first intermediate in the aqueous cleavage of the Ge-Ge bond of Ge(GeH3)(OH)2-GeH3 (a cluster model of germanium) by OH⁻, no further explicit waters, etchant at 1 mol/L, associative path; at this point: adduct by ωB97M-V/SMD//B3LYP-D4 → Wiberg bond index (WBI) for the Ge-Ge bond to the departing group 0.90, IAO partial charge of the central Ge 0.97 e, IAO atomic charge on the departing Ge atom 0.19 e